Task: estimate the r2SCAN+rVV10 result for Ba8PdO2(010) (C2/m) (outermost layer 2 Ba, subsurface Ba4PdO2).
Answer: work function φ 2.28 eV

Task: estimate the r2SCAN+rVV10 with HSE06 band edges result for the La(Ca) defect in CaLaAgTe3 (P21/m).
Answer: (+1/0) thermodynamic transition level above the valence band edge 1.23 eV and (+1/0) thermodynamic transition level below the conduction band edge 0.02 eV

Q: What does r2SCAN+U give for NdTiO3(010) (Pnma) (outermost layer half a plane of NdO, subsurface O) (remark: 4f levels left out)?
A: The computed surface gap is 0.39 eV.

Q: What does DFT-r2SCAN give for Mn3O5(01-2) (P-1) (outermost layer O, subsurface O and O)?
A: The site-projected magnetic moment of the outermost Mn atoms is 3.04 μ_B.

Q: What does DFT-r2SCAN give for a random mixed crystal of Y0.208In1.792O3 (Ia-3)?
A: The mixing energy is 12.2 meV/atom, the symmetric Margules parameter W is 0.326 eV per shared site, the density is 6.80 g/cc and the volume in excess of the Vegard's law prediction is 0.1 %.

Task: estimate the DFT-r2SCAN result for delta′-LiAl3(110) (outermost layer half a plane of LiAl, subsurface 2 Al).
Answer: mean in-plane tensile surface stress 0.9 N/m

Task: estimate the r2SCAN with HSE06 band edges result for the Cu(Mg) defect in MgO.
Answer: unpaired-spin count for q = +2 1, unpaired-spin count for q = +1 2, unpaired-spin count for q = 0 1 and unpaired-spin count for q = -1 0.00

Q: What does r2SCAN+U give for a random alloy of Zn0.5Mg0.5V2O4 (I41/a)?
A: The average volume per atom is 10.7 A^3/atom.

Task: estimate the r2SCAN with HSE06 band edges result for the Fe(Si) defect in β-Si3N4 (P63/m).
Answer: (+1/0) thermodynamic transition level above the valence band edge 0.49 eV, (+1/0) thermodynamic transition level below the conduction band edge 5.28 eV, (0/-1) thermodynamic transition level above the valence band edge 1.24 eV, (0/-1) thermodynamic transition level below the conduction band edge 4.53 eV, (-1/-2) thermodynamic transition level above the valence band edge 4.03 eV and (-1/-2) thermodynamic transition level below the conduction band edge 1.74 eV

Task: estimate the DFT-r2SCAN result for the (10-1) surface of CuMn(PO4)2 (P21/m) (ending in 2 O over O).
Answer: energy separation of unfilled surface states below the conduction-band bottom 0.16 eV and mean in-plane tensile surface stress 0.0 N/m

Q: What does r2SCAN with HSE06 band edges give for Y on Sc's site in YScO2Se (P21/m)?
A: The unpaired-spin count for q = +1 is 1 and the unpaired-spin count for q = 0 is 0.00.

Task: estimate the r2SCAN+U result for Al4V2O9 (P-3c1).
Answer: hull distance 36 meV/atom and density 4.31 g/cc